Computed values

Within rev-vdW-DF2, the band of the Si-O stretch of O bonded to Hf and Si (the lower in wavenumber of 2 such; one mode per cell) at the reacting site after the step O-H* + O-Hf(OH)3* → (O)2Hf(OH)2* + H2O (earlier: HfCl4 binds at O-H and loses Cl as HCl, then H2O replaces the grafted group's Cl with OH, releasing HCl (three times)) on amorphous SiO2 with 4.1 OH per nm² (1.5 nm² cell) (remark: one small patch, and a learned potential made the glass; the product may have lower forms) is found to have a ⟨d⟩ of the stretching bonds of 1.614 Å. Within r2SCAN+rVV10, the band of the Si-H stretch of SiH bonded to three Si (one mode per cell) beside the reacting site before the step SiH2Cl2(g) → SiHCl2* + H* (at two bonded surface atoms (bare Ge and bare Ge)) on otherwise H-passivated (110) surface of Si (cell covering 1.3 square nanometres) is found to have a ⟨d⟩ of the stretching bonds of 1.496 Å and a k$_{∥}$ (Cartesian, interatomic, along the bond) of 15.7 eV/Å². Within rev-vdW-DF2, the band of the antisymmetric Si-N stretch of NH bonded to two Si (one mode per cell) on amorphous Si3N4 with 4.3 F and 4.3 NH per nm² (cell covering 1.2 square nanometres) (remark: one small patch, and a learned potential made the glass) is found to have a ⟨d⟩ of the stretching bonds of 1.695 Å. Within rev-vdW-DF2, the band of the Hf-O stretch of O bonded to two Hf (mixed with the antisymmetric Hf-O stretch of O bonded to three Hf; skeletal bend at Hf bonded to Cl and four O; one mode per cell) at the reacting site after the step O-H* + (O)2HfCl2* → (O)3HfCl* + HCl (earlier: HfCl4 binds at O-H and loses Cl as HCl, then the grafted group loses Cl as HCl to another O-H; one surface proton had also moved) on hydroxylated monoclinic HfO2(001), with 7.6 bridging OH per nm² (1.1 nm² cell) (remark: the product may have lower forms) is found to have a ⟨d⟩ of the stretching bonds of 2.003 Å. The band of the C-O stretch of CO bonded to W (the higher in wavenumber of 2 such; one mode per cell) at the reacting site after the step W(CO)5* → W(CO)4* + CO* (earlier: W(CO)6 dissociates at its bond to CO) on clean (0001) surface of ruthenium (cell covering 1.0 square nanometres) was studied in rev-vdW-DF2 (remark: the product may have lower forms), where its ⟨d⟩ of the stretching bonds equals 1.153 Å. Within r2SCAN+rVV10, the band of the Ga-O stretch of OH bonded to Ga (the lower in wavenumber of 2 such; one mode per cell) at the reacting site before the step O-H* + TiCl4 → O-TiCl3* + HCl on amorphous InGaZnO4 with 6.9 OH per nm² (1.2 nm² cell) (remark: one small patch, and a learned potential made the glass) is found to have a ⟨d⟩ of the stretching bonds of 1.824 Å and a k$_{∥}$ (Cartesian, interatomic, along the bond) of 16.5 eV/Å².